{"formula": "pair of bare W(110) and, as its reference, amorphous SiO2 with 4.1 OH/nm²", "case": "initial uptake of MoOCl4 after the inhibitor acetylacetone (enol) (100 Pa; a layer with a one-molecule gap in each cell wherever it stays), gas-phase precursor at a pressure of 10 Pa", "xc": "transition-state theory on r2SCAN+rVV10 (no better than guessing on published processes)", "remark": "this method missed its lab check on sticking probabilities; first steps on ideal surfaces, not a film's selectivity; one patch of a glass that a learned potential made; the slab has a lower form; this approach missed its lab check on selectivity; uptake on W(110) may be too high", "log10 of the uptake selectivity for W(110) over SiO2 (ratio of rates) at 250 °C": 1.2, "log10 of the uptake selectivity for W(110) over SiO2 (ratio of rates) at 400 °C": 1.8, "log10 of the uptake selectivity for W(110) over SiO2 (ratio of rates) at 550 °C": 2.3}